DFT results

crystal & space group & case & method & remark & result \\
\hline
HfN (hafnium nitride) & Fm-3m, No. 225 & unsupported Ø 1.28 nm nanowire with [110] axial orientation, made, 36 atoms per unit cell, composition Hf18N18, competing magnetic state with local moments up to 0.26 μ_B summing to 0.33 μ_B & RPBE on rescaled r2SCAN geometries & not checked against measurements; another spin state competes & ballistic conductance per cross-sectional area (300 K, current along the wire) 0.406 ×10¹⁵ S/m² \\
NbAs & I41md & free-standing 2.95 nm thick (001) film, 20 atomic layers, unlike faces with the top one Nb-terminated, with 8.3 H atoms/nm² adsorbed in an ordered layer on the top face, in a competing nonmagnetic state & r²SCAN & not checked against measurements; its moments are unsure; functionals differ widely on its moments; not relaxed again in its lowest spin state; another spin state competes; the magnetic state may be spurious & ballistic conductance per cross-sectional area (300 K, current along the less conductive in-plane <100> axis of the usual state) 0.195 ×10¹⁵ S/m²; ballistic conductance per cross-sectional area (300 K, current along the more conductive in-plane <100> axis of the usual state) 0.229 ×10¹⁵ S/m² \\